Calculated properties

crystal	symmetry	case	functional	result	measured
(NH4)6Sb4(SO4)3F12	P3	-	LDA	a-axis lattice constant 16.628 Å; unit-cell edge length c 7.299 Å	a = 16.993, c = 7.514 Å (trigonal, single crystal, 153 K, X-ray diffraction)
CsGdZnTe<sub>3</sub>	Cmcm, No. 63	on the r2SCAN+rVV10 structure	CAM-B3LYP	calculated band gap E<sub>g</sub> 4.68 eV	band gap 2.12 eV (orthorhombic, approximate)